Computed values

RPBE//rev-vdW-DF2 run on reaction Ni(CH3N(CH3)CH2C(CH3)O)(dmap)* → Ni(dmap)* + CH3N(CH3)CH2C(CH3)O* on Ni-terminated δ-Ni2Si(100) (axes b < a < c), dmap: 1-dimethylamino-2-propoxide finished: forward activation barrier from the adsorbed reactant = 0.17 eV
rev-vdW-DF2 on r2SCAN+rVV10 geometries run on amorphous SiOₓ with x = 1.5 (modelled as Si44O66), reaction Si-O + NH3 → Si-NH2 + H-O of one molecule with one Si-O bond, at one 1.63 Å bond picked for a low product, with the attacked Si bonded to 4 O, and the leaving O to 2 Si at an angle of 153° to the bond (remark: barely checked against measurements; the glass is a bond-switching model; probably about 0.2 eV too low, to judge by coupled cluster on molecules) finished: transition state energy E_TS (referenced to the free gas and pristine glass) = 0.78 eV, activation energy E_a from the lowest-energy pre-reaction state at the bond = 1.08 eV
r2SCAN+rVV10 run on aluminum and tungsten co-doped HfO2, monoclinic P21/c polymorph, 12.5% and 6.25% of cation sites respectively, zero external stress, random alloy modelled by one Hf26Al4W2O64 SQS finished: mean net Bader charge of Al = 2.60 e, mean net Bader charge of Hf = 2.72 e, mean net Bader charge of W = 3.12 e, mean net Bader charge of O = -1.36 e
r2SCAN+rVV10 run on zinc-doped BeO, hexagonal BN-like polymorph with planarity enforced, 50% cation-site doping, zero external stress, random alloy modelled by one Be24Zn24O48 SQS finished: average volume per cation = 19.00 Å^3, ratio of lattice constants c/a = 1.581
harmonic transition-state theory on rev-vdW-DF2 run on fragmentation of surface-bound AlH(CH3)2 into surface-bound AlH(CH3) and CH3 on aluminum-terminated Al3Ta(110) with 17.2 predeposited aluminum atoms per square nanometer, cell cross-section 1.4 nm^2 (remark: this method missed its lab check on clean surfaces' barriers; the barrier may be too high, as the path starts above the reactants' lowest state) finished: log10(k_1/s⁻¹), forward step, T = 200 °C = 8.1, log10(k_1/s⁻¹), forward step, T = 300 °C = 8.7, log10(k_1/s⁻¹), forward step, T = 400 °C = 9.2, log10 of the reactive sticking probability at 300 °C = 0.0
r2SCAN ΔSCF on r2SCAN+rVV10 geometries run on bare (110)-oriented copper surface, Si atom (in ClH2Si; bonded to 2 H and Cl, and to 5 Cu of the surface) of the adsorbed product of the step SiH2Cl2 → SiH2Cl* + Cl*, coverage 0.93 × 10¹⁴ cm⁻² (remark: not checked against measurements; the product may have lower forms) finished: work-function-corrected Si 2p3/2 BE shift (adsorbate-free surface Φ added) relative to Si coordinated by 2 H and 2 Cl in gas-phase SiH2Cl2 = -3.69 eV, initial-state ΔBE of Si 2p3/2 (reference: Si bonded to 2 H and 2 Cl in SiH2Cl2 vapor, work function of the adsorbate-free surface added) = -0.21 eV, final-state (screening) part of the Si 2p3/2 shift (relative to Si bonded to 2 H and 2 Cl in gaseous SiH2Cl2, after adding the adsorbate-free surface's work function) = -3.48 eV
ωB97M-V/SMD//B3LYP-D4 run on the aqueous oxidation of the In-P bond of InCl2(H2O)-PH2 (a cluster model of InP) by H2O2, 3 further explicit waters, etchant at 1 mol/L, multistep oxidation (remark: this method missed its lab check; includes the metal's uptake of water; the metal may hold too few waters) finished: ΔG(separated reactants → TS2) for In–O bond formation with transfer of H at 25 °C = 72.2 kJ mol⁻¹
HSE06 (partly with r2SCAN force constants) + T-matrix and Boltzmann transport run on zincblende BAs, molybdenum at an interstitial site, charge state 0, 1×10²⁰ defects per cm³ (remark: the same calculation in r2SCAN missed its lab check; from a small supercell, whose images affect the defect strongly) finished: mode-averaged phonon-defect scattering rate at ν = 1.5 THz = 2.3 ns⁻¹, mode-averaged phonon-defect scattering rate at ν = 2 THz = 11 ns⁻¹, mode-averaged phonon-defect scattering rate at ν = 3 THz = 330 ns⁻¹, mode-averaged phonon-defect scattering rate at ν = 4 THz = 170 ns⁻¹, mode-averaged phonon-defect scattering rate at ν = 6 THz = 140 ns⁻¹, mode-averaged phonon-defect scattering rate at ν = 8 THz = 130 ns⁻¹
rev-vdW-DF2 run on the reaction CH2CHCHCH2* + O* → CH2CHCHCH* + OH* on Ir(100) (remark: this method missed its lab check) finished: reaction barrier referenced to the separately adsorbed reactants = 0.95 eV
optB88-vdW//rev-vdW-DF2 run on SiH3N(CH3)2/RhSi(011) (MnP-type, b < a < c setting, Si-terminated) with 7.6 Cl/nm² preadsorbed, cell cross-section 1.58 nm^2 (remark: the same calculation in rev-vdW-DF2 missed its lab check on clean surfaces; the layer rearranges into a higher form than its reference, and a lower one may exist; an adsorbed state may be short-lived; it may split as it lands) finished: coverage-induced change in adsorption energy from the clean surface (positive if weaker) = 0.85 eV
RPBE on rescaled rev-vdW-DF2 geometries run on interstitial F in the subsurface of Al-terminated θ-CuAl2(001), 1.4 × 10¹⁴ F atoms/cm², most stable position in the 2.15–5 Å depth range (remark: the same calculation in rev-vdW-DF2 missed its lab check on pure metals) finished: reaction energy for HF(g) → F(absorbed) + ½ H2(g) (negative if exothermic) = 0.00 eV
r2SCAN run on AlN, complex of lithium substituting for aluminum and calcium substituting for aluminum, most favourable atomic arrangement for each defect charge (remark: not checked against measurements) finished: lowest eigenvalue of the elastic dipole tensor in charge state 0 (positive for lattice expansion) = 7.9 eV, median of the three elastic dipole tensor eigenvalues for the defect with charge 0 (positive when the crystal tends to expand) = 19.1 eV, maximum eigenvalue of the elastic dipole tensor P_ij for q = 0 (positive = expansive) = 27.1 eV